According to MS-B86bl, the (001) facet of NaCl-type AmP (8.4 Å slab) (remark: doubtful: it includes the strain energy of another functional's geometry) has a specific surface energy of 0.75 J m-2.
According to GGA-PBEsol, the (110) facet of tetragonal LaRhP (I4_1md) (5.8 Å slab) has a specific surface energy of 1.26 J m-2.
At the MACE-MPA-0+D3(BJ) (machine-learned potential) level, the (010) surface of BeZnTe2 (Pna21) (16.5 Å film) shows a specific surface energy of 0.47 J m-2.
According to HSE, the (100) facet of tetragonal CaMgIn (P4/nmm) (13.4 Å slab) (remark: doubtful: it includes the strain energy of another functional's geometry) has a specific surface energy of 0.75 J m-2.
At the GGA-PBEsol level, the (10-10) facet of trigonal MgCd2Se3 (P-3m1) (3.4 Å slab) shows a specific surface energy of 0.46 J m-2.
At the CHGNet 0.3.0+D3(BJ) (machine-learned potential) level, the (100) facet of tetragonal CsGdTe4 (P4/nbm) (10.2 Å slab) shows a specific surface energy of 0.43 J m-2.
According to optB88-vdW, the (100) facet of tetragonal CaAg2SnS4 (I-42m) (12.2 Å slab) (remark: doubtful: it includes the strain energy of another functional's geometry) has a specific surface energy of 0.78 J m-2.
At the GGA-PBEsol level, the (100) surface of NbPd2 (I4/mmm) (8.4 Å film) shows a specific surface energy of 2.60 J m-2.
According to GGA-PBEsol, the (100) surface of Fe3PtNi3 (I4mm) (5.1 Å film) (remark: doubtful: the cells may differ in a second way, such as a distortion that only some of them made, so their differences needn't come from the stated change) has a specific surface energy of 2.54 J m-2.
According to GGA-PBEsol, the (110) facet of monoclinic ZnGa4Al5 (P2/m) (6.1 Å slab) has a specific surface energy of 0.82 J m-2.
According to GGA-PBEsol, the (110) facet of tetragonal LaZrPd2 (P4/mmm) (7.1 Å slab) has a specific surface energy of 1.14 J m-2.
At the r2SCAN+D3(BJ)-ATM level, the (101) facet of tetragonal Sc3Ir2Zn (P4/mmm) (9.1 Å slab) shows a specific surface energy of 2.39 J m-2.
According to HSE, the (010) surface of Y2ZnSn (P21/m) (4.2 Å film) (remark: doubtful: it includes the strain energy of another functional's geometry) has a specific surface energy of 1.16 J m-2.
At the r²SCAN level, the (11-20) facet of hexagonal Ta2WN3 (P-6m2) (7.3 Å slab) shows a specific surface energy of 2.68 J m-2.
At the HSE level, the (010) surface of SrNiF4 (Cmc21) (14.3 Å film) (remark: not the ground state) shows a specific surface energy of 0.38 J m-2.
According to MACE-MPA-0 (machine-learned potential), the (100) facet of tetragonal Ba2Sc2Sb2P (I4/mmm) (9.8 Å slab) has a specific surface energy of 0.60 J m-2.
At the r²SCAN level, the (010) facet of monoclinic Hf2TiC2 (C2/m) (9.2 Å slab) shows a specific surface energy of 1.82 J m-2.
According to LDA, the (10-10) facet of rhombohedral LiInSe2 (R-3m) (9.0 Å slab) (remark: doubtful: it includes the strain energy of another functional's geometry) has a specific surface energy of 0.91 J m-2.
At the WC level, the (100) facet of tetragonal CuGa2AsTe2 (I-4m2) (4.2 Å slab) (remark: doubtful: it includes the strain energy of another functional's geometry) shows a specific surface energy of 0.49 J m-2.
At the r2SCAN+D3(BJ) level, the (010) surface of YNbN2O (Pmc21) (6.2 Å film) shows a specific surface energy of 1.01 J m-2.
At the MS-B86bl level, the (110) surface of BaSrSi (F-43m) (8.2 Å film) (remark: doubtful: it includes the strain energy of another functional's geometry) shows a specific surface energy of 0.50 J m-2.
At the r²SCAN level, the (010) surface of Ag2MnCr2S6 (C2/m) (10.2 Å film) shows a specific surface energy of 0.69 J m-2.
According to GGA-PBEsol, the (010) facet of orthorhombic Fe3B (Pnma) (6.5 Å slab) has a specific surface energy of 3.35 J m-2.
According to HSE, the (10-11) surface of Au (Fm-3m) (12.1 Å film) (remark: doubtful: it includes the strain energy of another functional's geometry) has a specific surface energy of 0.77 J m-2. In experiments on Au (Fm-3m), the mean surface energy is 1.41 J/m² (near melting point).
According to rev-vdW-DF2, the (11-20) surface of Rb2KRhCl6 (P-3m1) (10.5 Å film) has a specific surface energy of 0.23 J m-2.
According to PET-OMAD-S (machine-learned potential), the (110) facet of tetragonal Pt5Au (P4/mmm) (7.9 Å slab) has a specific surface energy of 1.91 J m-2.
According to r²SCAN, the (11-20) facet of rhombohedral Sc4Ru2PdGa (R-3m) (4.5 Å slab) has a specific surface energy of 1.48 J m-2.
At the r2SCAN+SOC level, the (11-20) facet of rhombohedral CdSnAsSb (R3m) (6.7 Å slab) (remark: doubtful: it includes the strain energy of another functional's geometry) shows a specific surface energy of 0.51 J m-2.
According to MS0, the (100) facet of tetragonal Fr4TlBr5 (I4) (11.3 Å slab) (remark: doubtful: it includes the strain energy of another functional's geometry) has a specific surface energy of 0.12 J m-2.
According to GGA-PBEsol, the (010) facet of orthorhombic Sc3SiSe2 (Immm) (10.8 Å slab) has a specific surface energy of 0.69 J m-2.
According to HSE, the (001) facet of monoclinic KNaZnO2 (C2/c) (8.9 Å slab) has a specific surface energy of 0.49 J m-2.
At the BEEF-vdW level, the (110) facet of tetragonal Pt4NiAg (P4/mmm) (7.8 Å slab) (remark: doubtful: it includes the strain energy of another functional's geometry) shows a specific surface energy of 1.68 J m-2.